DFT results

Task: estimate the DFT-r2SCAN result for the Shockley partial with its Burgers vector at 30° to the dislocation line in cubic BP (space group F-43m, cubic) (Burgers vector 1/6⟨112⟩, line along ⟨110⟩, glide plane (111), core structure: glide set, with its core atoms paired along the line, dipole array with cores 15 Å apart) (remark: not checked against measurements).
Answer: smallest B-P bond distance at the B core 1.90 Å, length of the most extended boron–phosphorus bond at the boron core 2.07 Å and B-B bond length at the B core 1.89 Å